First-principles data

monoclinic Y4TiO4Se4 [C2/m] by r2SCAN meta-GGA -> conduction-band effective mass 0.59 m_e